{"compound": "galena (PbS)", "space_group": "Fm-3m", "system": "neutral F interstitial, 32-atom cell", "method": "PBE", "calculated maximum gap around the Fermi energy [eV]": 0.369, "calculated energy gap between occupied and unoccupied states [eV]": 0.000, "measured": "undoped PbS (galena, Fm-3m): band gap 0.4 eV"}
{"compound": "AlB5N6", "space_group": "R3", "system": "O substituting for N (site 2 of 4), 1 in 24", "method": "GFN1-xTB (tight binding)", "remark": "doubtful", "calculated maximum gap around the Fermi energy [eV]": 2.464}
{"compound": "hexagonal NaLiO", "space_group": "P6_3/mmc", "system": "neutral vacancy on the Li sublattice (V_Li), 24 atoms per supercell", "method": "rSCAN", "remark": "doubtful: the moment doesn't fit the electron count, so bands are partly filled on this k-mesh", "calculated maximum gap around the Fermi energy [eV]": 3.297, "calculated energy gap between occupied and unoccupied states [eV]": 0.000}
{"compound": "monoclinic ordered WS0.25Se1.75", "space_group": "Pm", "system": "neutral vacancy on the Se sublattice (V_Se) (site 5 of 7), 24 atoms per supercell", "method": "HSE06@PBE", "calculated maximum gap around the Fermi energy [eV]": 0.916, "calculated energy gap between occupied and unoccupied states [eV]": 0.916}
{"compound": "trigonal Pb2CdS2Se", "space_group": "P3m1", "system": "neutral Se on the S site (Se_S) (next to 3 Cd and 3 Pb), 24 atoms per supercell", "method": "PBE", "calculated maximum gap around the Fermi energy [eV]": 0.638, "calculated energy gap between occupied and unoccupied states [eV]": 0.638}
{"compound": "orthorhombic SnGe2N4", "space_group": "Imma", "method": "HSE06", "calculated maximum gap around the Fermi energy [eV]": 2.048, "calculated energy gap between occupied and unoccupied states [eV]": 2.048}
{"compound": "monoclinic ScCu2InO4", "space_group": "C2/m", "system": "N substituting for O (N_O) (site 1 of 2), -0.75% biaxial strain in the (001) plane (indexed on the ordered cell), 1 in 16", "method": "HSE06", "calculated maximum gap around the Fermi energy [eV]": 1.794, "calculated energy gap between occupied and unoccupied states [eV]": 0.345, "total spin magnetic moment of the cell [μ_B]": 1, "maximum site-projected spin moment [μ_B]": 0.421}
{"compound": "tetragonal SiO2", "space_group": "I4_1/amd", "method": "PBEsol", "calculated maximum gap around the Fermi energy [eV]": 6.045, "calculated energy gap between occupied and unoccupied states [eV]": 6.045, "measured": "SiO2 (amorphous): band gap 9.1 eV"}
{"compound": "rhombohedral PbCdSSe", "space_group": "R3m", "system": "neutral interstitial O (O_i), 28 atoms per supercell", "method": "PBEsol", "calculated maximum gap around the Fermi energy [eV]": 1.088, "calculated energy gap between occupied and unoccupied states [eV]": 1.088}
{"compound": "In2Al2PAs3", "space_group": "R3m", "method": "revPBE", "calculated maximum gap around the Fermi energy [eV]": 0.764, "calculated energy gap between occupied and unoccupied states [eV]": 0.764}
{"compound": "GeSiO4", "space_group": "C2", "method": "PBE+D3(BJ)", "calculated maximum gap around the Fermi energy [eV]": 4.085, "calculated energy gap between occupied and unoccupied states [eV]": 4.085}
{"compound": "trigonal ordered AlSe0.75S0.25", "space_group": "P3m1", "method": "optB88-vdW", "calculated maximum gap around the Fermi energy [eV]": 1.287, "calculated energy gap between occupied and unoccupied states [eV]": 1.287}